* K2Li3MnO4 in P-1: r²SCAN+U net moment 0.0 μB per atom
* Al2BiLaO6 in Cmc2_1, (021) facet: DFT-r2SCAN surface energy 1.2 J/m²